Simulation summary

* Gd1 Ge2 Hf2 [I4/mmm]: PET-OMat-S (machine-learned potential) (remark: without LO-TO splitting) ω_max(Γ) 242 cm⁻¹
* ordered SrHf0.5Ti0.5O3 [Pmm2], +1.2% (001) biaxial strain: PBEsol cell volume per atom 13.1 Å³/atom